formula  symmetry  system  theory  result
HfMoSi  Pnma  (001) surface, 12.3 Å film  PBE  vacuum work function 4.26 eV
HfTiN₂(112̄0) surface  P6̄m2  4.5 Å film  PBEsol  nearest-neighbor distance averaged over all atoms 2.002 Å; film thickness measured between the outermost atomic centers 2.950 Å; shortest interatomic distance d_min 1.916 Å